formula, symmetry, system, theory, remark, result
Ga₂SrZn₃, P6/mmm, "neutral Oᵢ center, 36-atom cell", HSE06, -, DOS near EF (about ±0.4 eV) 0.265 states/eV per atom
Mo₇V, R3̄m, "neutral v_V center, 32-atom cell, V-rich", HSE06, doubtful: it includes the strain energy of another functional's geometry, defect formation energy 4.39 eV
BaCu₂Si, P6₃/mmc, -, r²SCAN+SOC, doubtful: it includes the strain energy of another functional's geometry, formation energy per atom -0.30 eV/atom
As₅Ga₃In₃P, Cm, "Zn_Ga center (site 2 of 3), 1 in 9", PBEsol, doubtful, substitutional energy 0.56 eV
ordered Ta₀.₆₂₅Nb₀.₃₇₅W, Cmm2, -, HSE06, -, bulk modulus B0 258 GPa
FrMnF3, Pm-3m, "Cu substituting for Mn, 1 in 6", r2SCAN, -, net μ_spin per cell 4 μ_B; largest atomic spin magnetic moment 4.463 μ_B
TaPtSe3Te, Cm, "sheet, 2 layers", MS0, doubtful, work function 4.30 eV
CS₅Y₅, C2/m, "(100) face, 5.7 Å film", PBEsol, -, DOS near EF (about ±0.2 eV) 0.362 states/eV per atom
C₂Ga₂MnMo₃, P3m1, -, SOGGA, -, magnetic moment 0.23 μ_B/atom
CoNi₂Si₄Ti₂, P3̄m1, "neutral Co_Ti center, 36-atom cell, from the pure elements", PBEsol, -, defect formation energy 1.47 eV
AgF₂Rb, R3̄m, -, PET-MAD-S 1.6 (machine-learned potential), -, c11 17.83 GPa; c12 13.96 GPa; c13 24.92 GPa; c33 71.33 GPa; c44 -0.54 GPa
BaCuSe₃Sn, P2₁/m, "(001) face, 8.6 Å film", PBEsol, "doubtful: the cells may differ in a second way, such as a distortion that only some of them made, so their differences needn't come from the stated change", E_surf 0.34 J/m^2
AgAu₄Cu₂, Pbam, "neutral Ag_Cu center, 28-atom cell", HSE03, -, DOS near EF (about ±0.4 eV) 0.261 states/eV per atom
Co₂GeZn, P4/mmm, "(110) face, 4.0 Å film", PBEsol, -, DOS near EF (about ±0.2 eV) 1.542 states/eV per atom; spin polarization near EF -67.87 %; largest atomic spin magnetic moment 0.804 μ_B
LiY₃, P6₃/mmc, -, r²SCAN-L, -, DOS near EF (about ±0.4 eV) 1.606 states/eV per atom
AuCsTe₂Zn, Cmme, -, PET-OMat-S (machine-learned potential), -, polycrystalline shear modulus in the Voigt-Reuss-Hill approximation 6.67 GPa; modulus of elasticity (Hill average) 17.49 GPa; isotropic Poisson ratio (VRH) 0.310
BaCuSe₃Y, P2₁/m, "(010) face, 4.1 Å film", HISS, -, computed smallest valence-to-conduction band gap at the same k-point 3.257 eV
BC₃Hf₄, Pm3̄m, "O_B center, 1 in 4", r2SCAN, -, DOS near EF (about ±0.4 eV) 0.176 states/eV per atom
HgP2, Pna21, "(100) surface, 4.9 Å film", HSE06, -, E_surf 0.35 J/m^2
perovskite O₃ScV, -, -, r2SCAN, -, average volume per atom 10.2 Å³/atom
Ta2Ir2Au, P4/mbm, "Ti substituting for Ta, 25% Ti", WC, -, DOS near EF (about ±0.4 eV) 0.610 states/eV per atom
GdO₄Ru, P2₁/c, "(001) face, 10.8 Å film", PBEsol, not the ground state; doubtful, work function 4.49 eV
ordered HfS₁.₅Se₀.₅, Pm, "two-dimensional crystal, 1 layer", r²SCAN+rVV10, -, ionisation energy 6.33 eV
AsIn₃Te₄Zn, P1, "Cd_Zn center, 1 in 4", HSE06, doubtful: it includes the strain energy of another functional's geometry, substitutional energy 0.10 eV
Y4ScAs5, I4/m, "Ca substituting for Sc, 1 in 4", r2SCAN, -, DOS near EF (about ±0.4 eV) 0.131 states/eV per atom
K5SrNa2Ag4As4, P1, close pair, r2SCAN, -, closest separation of the Sr atom pair 3.847 Å
CoRuSi₂Zr₂, C2/m, -, PBEsol+DMFT, -, maximum dynamically screened moment of a d shell in the paramagnetic state 0.095 μ_B; maximum equal-time d-shell moment 1.468 μ_B; quasiparticle mass renormalization 1.120
Sr2Rh4NiSb3, C222, "Ag substituting for Rh (site 2 of 3), 1 in 12", r2SCAN, -, DOS near EF (about ±0.4 eV) 0.707 states/eV per atom; spin polarization near EF -13.45 %; net μ_spin per cell 3.532 μ_B; largest atomic spin magnetic moment 0.872 μ_B
ordered Ta₂Ge₀.₅Si₀.₅, P4/mcc, "(101) face, 5.9 Å film", HSE06, -, DOS near EF (about ±0.2 eV) 0.623 states/eV per atom
Hg₇Se₂Te₅, Cm, "Bi_Te center (site 2 of 5), 20% Bi", r2SCAN, -, lattice parameter along the a axis 15.21 Å; lattice constant b 4.524 Å; cell parameter along the c axis 13.88 Å; mean dopant–neighbour distance over the 4 closest atoms 2.857 Å; volume change per atom 0.657 %
Ni₃VZr₂, R3̄m, -, LDA, -, DOS near EF (about ±0.4 eV) 1.256 states/eV per atom
NbS₇SeW₃, Cm, -, rev-vdW-DF2, -, average volume per atom 18.4 Å³/atom